First-principles data

compound	space group	system	method	remark	result
CaY2ZrO6	R3	point defect Co(Zr)	r²SCAN with HSE06 band edges	further charges may be stable	(+2/+1) charge transition level above the VBM 0.81 eV; (+2/+1) charge transition level below the CBM 5.42 eV; (+1/0) charge transition level above the VBM 1.38 eV; (+1/0) charge transition level below the CBM 4.85 eV; (0/−1) charge transition level above the VBM 2.32 eV; (0/−1) charge transition level below the CBM 3.91 eV
zinc-blende CdTe	-	point defect Cu(i)	HSE06 hybrid DFT	-	(+1/0) charge transition level above the VBM 1.56 eV; (+1/0) charge transition level below the CBM 0.01 eV